[r2SCAN+rVV10] wurtzite AlN co-doped with Be (16.7% of cation sites) and Si (16.7% of cation sites), stress-free, one Al32Be8Si8N48 SQS, homogeneous ferroelectric reversal along the path through the layered-hexagonal nonpolar reference (remark: not checked against measurements): switching barrier = 307.4 meV per formula unit, energy of the reversed state relative to the start, with the dopants left in place = 0.5 meV per formula unit, spontaneous polarization (half the charge switched along c) = 142.2 μC/cm²
[HSE06 on r2SCAN+rVV10 geometries] polar Pca2₁ phase of HfO2 with 6.25 cat.% Nd and compensating vacancies on 1.56% of O sites, uniform switching through the tetragonal structure, (001) film, ε_biax = 0%, one quasirandom Hf30Nd2O63 cell (remark: not checked against measurements; the tetragonal structure is distorted): switching barrier = 60.6 meV per formula unit